1. the reaction Ru(C2H5)Cp(CO)2* → Ru(CH3CH)Cp(CO)2* + H* on Ru(0001) precovered with 1.9 (Cp) per nm², 1.59 nm² cell: rev-vdW-DF2 (remark: this method missed its lab check on clean surfaces' barriers) transition-state energy relative to the adsorbed reactant 0.54 eV, ETS − E(gas-phase reactant) -2.27 eV, ΔΔE_TS (covered − clean, each vs. gas phase) 0.26 eV
2. SiH4* → SiH3* + H* on Mo(110) precovered with 4.5 N(CH3)2/nm², lateral cell area: 1.12 nm²: RPBE//rev-vdW-DF2 (remark: the layer rearranges into a higher form than its reference, and a lower one may exist; an adsorbed state may be short-lived; it may split as it lands) transition-state energy relative to the adsorbed reactant 0.13 eV